Simulation summary

According to r2SCAN meta-GGA, K2Pd(NO3)4 (P21/c, No. 14) has an electron effective mass perpendicular to the bc plane of 23 m₀ and an electron effective mass me* along the c direction of 37 m₀.
At the r²SCAN+U level, CaCoPoO5 (C2/c, No. 15) shows an electron mass parallel to the b-axis of 0.42 m₀, an electron effective mass perpendicular to the bc plane of 0.47 m₀ and an electron effective mass me* along the c direction of 0.66 m₀.
At the r2SCAN meta-GGA level, RbCuF3 (I4/mcm) shows an electron effective mass in the ab plane of 9.6 m₀ and an electron effective mass me* along the c direction of 1.5 m₀.
According to r²SCAN+rVV10, La2PdTe3 (Pnma, No. 62) has an electron effective mass me* along the c direction of 0.55 m₀, an electron effective mass along the a axis of 0.76 m₀ and an electron mass parallel to the b-axis of 1.1 m₀.
At the r²SCAN+rVV10 level, Ba2HOI (C2/m, No. 12) shows an effective electron mass at 5° to the c direction of 0.57 m₀, an electron mass parallel to the b-axis of 2.1 m₀ and an electron effective mass at 5° from the normal to the bc plane of 2.5 m₀.
According to r²SCAN+U+rVV10, Mn(NH3)2I2 (C2/m, No. 12) has an electron mass 4° off the ab-plane normal of 0.88 m₀, an electron mass parallel to the b-axis of 2.1 m₀ and a me* (4° from [100]) of 3.2 m₀.
At the r²SCAN+rVV10 level, NaCeTe2 (R-3m, No. 166) shows an electron effective mass in the ab plane of 12 m₀.
According to r2SCAN meta-GGA, Cu2C5NH4SCl (Pc, No. 7) has an electron mass parallel to the b-axis of 1.8 m₀, a conduction-band effective mass normal to the (001) plane of 2.1 m₀ and an electron effective mass along the a axis of 3.6 m₀.
According to r²SCAN+rVV10, Ca5MnSe6 (C2/m, No. 12) has an electron mass 6° off the ab-plane normal of 0.56 m₀ and an effective mass of electrons in the plane perpendicular to that direction of 0.49 m₀.
According to r²SCAN+rVV10, K2CdPuS4 (P2/m) has an electron mass parallel to the b-axis of 2.8 m₀, a me* (8° from [100]) of 3.6 m₀ and an electron mass 8° off the ab-plane normal of 17 m₀.
According to r²SCAN+rVV10, MoO(P2O7) (C2/m, No. 12) has an electron mass parallel to the b-axis of 0.46 m₀, an effective electron mass at 19° to the c direction of 8.0 m₀ and an electron effective mass at 19° from the normal to the bc plane of 34 m₀.
At the r²SCAN+rVV10 level, Sr2ZnAs2 (Cmc21) shows an electron effective mass me* along the c direction of 0.15 m₀, an electron mass parallel to the b-axis of 0.17 m₀ and an electron effective mass along the a axis of 0.19 m₀.
According to r2SCAN meta-GGA, RbBaSiO3(OH) (P21, No. 4) has an effective electron mass at 12° to the c direction of 0.44 m₀, an electron mass parallel to the b-axis of 0.49 m₀ and an electron effective mass at 12° from the normal to the bc plane of 0.53 m₀.
According to r²SCAN+rVV10, Tl3Pm2TmSe6 (C2/m, No. 12) has a me* (3° from [100]) of 0.52 m₀, an electron mass parallel to the b-axis of 0.69 m₀ and an electron mass 3° off the ab-plane normal of 4.0 m₀.
At the r²SCAN+rVV10 level, HgCdTe2 (Pmn21, No. 31) shows an electron effective mass along the a axis of 0.040 m₀, an electron mass parallel to the b-axis of 0.044 m₀ and an electron effective mass me* along the c direction of 0.044 m₀.
According to r²SCAN+rVV10, Cs3Ce2YS6 (C2/m, No. 12) has an electron mass parallel to the b-axis of 0.62 m₀, a me* (8° from [100]) of 0.63 m₀ and an electron mass 8° off the ab-plane normal of 0.66 m₀.